Q: What does HSE give for interstitial Pt in zinc-blende AlP (F-43m) (remark: a lower state may be missing; spin-orbit coupling matters here, and is left out; less sure for a partly filled d or f shell; a charge may not be stable; this method missed its lab check)?
A: The transition level above valence band (+2/+1) is 0.11 eV and the transition level below conduction band (+2/+1) is 2.18 eV.

Q: What does HSE06 on r²SCAN geometries give for a Zn atom (bonded to 5 O; 2.92 Å from the defect) at interstitial H (charge -1; as a hydroxyl; nearest metals Zn at 2.4 Å, Zn at 2.9 Å, In at 2.9 Å, Zn at 2.9 Å and In at 3.0 Å) in indium zinc oxide (amorphous, 1 In per 3 Zn) (remark: such values missed their lab check; a learned potential made the glass; it may ionize in a larger cell; metals trap two of the electrons, and in HSE06 such forms are almost never as stable as charge +1; includes a lasting rearrangement of the glass)?
A: The quadrupole coupling C_Q of ⁶⁷Zn is 20.5 MHz.

Task: estimate the r²SCAN-D4/SMD//B3LYP-D4 result for the aqueous cleavage of the Si-N bond of SiF2-NH in the ring SiF2NH(SiH2NH)3 (a cluster model of silicon nitride) by acid hydrolysis with H3O⁺ (3 further explicit waters, etchant at 1 mol/L, an alternative to the lowest path found, associative path) (remark: this method missed its lab check; a structure keeps a stray imaginary mode; ωB97M-V's Si-N barriers are far below those from measured etch rates).
Answer: Gibbs energy barrier at 25 °C (largest rise from the reactants or any minimum reached first) 57.0 kJ/mol

Q: What does LAK on r²SCAN geometries give for the O atom (of those within 4 Å) whose 1s level changes most at an O vacancy holding one H (charge +1) in amorphous In-Ga-Zn oxide (In:Ga:Zn = 5:1:6) (remark: such values missed their lab check; a learned potential made the glass; some sites include a lasting rearrangement of the glass)?
A: The size of the quadrupole coupling C_Q of ¹⁷O (mean over 21 sites) is 3.13 MHz, the size of the quadrupole coupling C_Q of ¹⁷O (lowest of 21 sites) is 1.51 MHz, the size of the quadrupole coupling C_Q of ¹⁷O (highest of 21 sites) is 5.98 MHz, the scatter (1σ) of the size of the quadrupole coupling C_Q of ¹⁷O (over 21 sites) is 1.24 MHz, the size of the quadrupole coupling C_Q of ¹⁷O (mean over the 3 sites where it's bonded to 2 In and 1 Ga) is 4.11 MHz and the size of the quadrupole coupling C_Q of ¹⁷O (mean over the 3 sites where it's bonded to 2 In and 1 Zn) is 4.60 MHz.

Q: What does r²SCAN+rVV10 give for the band of the skeletal bend at Mo bonded to three N and O (mixed with the Mo-N stretch of N bonded to C and Mo; skeletal bend at C bonded to three C and N; the higher in wavenumber of 2 such; one mode per cell) at the reacting site after the step O-H* + Mo(NtBu)2(NMe2)2 → O-Mo(NtBu)2(NMe2)* + HNMe2 on α-cristobalite SiO2(101) with 4.9 single silanols per nm² (1.6 nm² cell) (remark: the product may have lower forms)?
A: The share of the named motion in the band is 25 %.

Task: estimate the r²SCAN+rVV10 result for pristine rutile SnO2(110) after adsorption of 3.1 HBr/nm² (1.29 nm² surface cell) (remark: from a provisional projection; sensitive to the slab's thickness).
Answer: mean H-O ICOHP (added H bonded to 1 O) -8.97 eV and mean H-O bond order ICOBI (added H bonded to 1 O) 0.74

Q: What does transition-state theory on HSE06-D3(BJ)//r²SCAN+rVV10 give for the etch step CH3F(g) → CH3 (on 1 As) + F (on 1 Ga) (CH3F breaking its C-F bond) on pristine GaAs(110) (1.35 nm² surface cell) (remark: not checked against measurements)?
A: The log10 of the rate of crossing the barrier in s⁻¹ (from the gas at 1 Torr, per free site, 25 °C) is -5.7, the log10 of the rate of crossing the barrier in s⁻¹ (from the gas at 1 Torr, per free site, 250 °C) is -2.5, the log10 of the rate of crossing the barrier in s⁻¹ (from the gas at 1 Torr, per free site, 600 °C) is -0.5, the log10 of the rate constant of crossing the barrier in s⁻¹ (from the adsorbed state, 25 °C) is -2.1, the log10 of the rate constant of crossing the barrier in s⁻¹ (from the adsorbed state, 250 °C) is 3.5 and the log10 of the rate constant of crossing the barrier in s⁻¹ (from the adsorbed state, 600 °C) is 6.5.

Q: What does transition-state theory on r²SCAN+rVV10 give for the reaction Si-H* + Zr(NMe2)4 → Si-NMe2* + ZrH(NMe2)3 (ligand's swap with surface hydrogen) on Si(100)-2×1 slab with the dangling bond of every dimer atom saturated by one H (1.18 nm² supercell) (remark: not checked against measurements; the products lie above the transition state)?
A: The log10 of the rate constant of crossing the barrier in s⁻¹ (from the adsorbed state, 100 °C) is 3.4, the log10 of the rate constant of crossing the barrier in s⁻¹ (from the adsorbed state, 200 °C) is 5.3, the log10 of the rate constant of crossing the barrier in s⁻¹ (from the adsorbed state, 300 °C) is 6.5 and the log10 of the rate constant of crossing the barrier in s⁻¹ (from the adsorbed state, 400 °C) is 7.3.